Calculated properties

When a Si self-interstitial (Si(i)) in alpha-quartz SiO2 (charge +1, spin 1/2, about C1 symmetry, nucleus: O with 2 Si at 1.60 to 1.64 Å, 2.78 Å from the atom with the most spin) is calculated with r2SCAN on HSE06 geometries (remark: the state is in doubt), the ¹⁷O quadrupole coupling constant is -5.12 MHz and the ∫(ρ↑ − ρ↓) dV over the atom's Voronoi cell is 0.067 electrons.

We ran r2SCAN on HSE06 geometries on a Ge self-interstitial (Ge(i)) in diamond-cubic Ge (at the measured lattice, charge +1, spin 1/2, about Cs symmetry, nucleus: Ge with 4 Ge at 2.41 to 2.55 Å, part of the defect and with the most spin) (remark: this charge is never the stable one; the isotropic part lacks core polarization) and found that its isotropic ⁷³Ge hyperfine constant is -71.7 MHz and its ⁷³Ge axial hyperfine parameter b (defined by A∥ = a + 2b) is -20.4 MHz.